Computed values

Crystal  Space group  Case  Method  Remark  Minimum distance from Ga to its nearest neighbors [Å]
orthorhombic GaLiSSe  I212121, orthorhombic  under biaxial strain of -3% in the (010) plane  hybrid DFT (HSE06)  doubtful: two programs disagree under PBEsol  2.281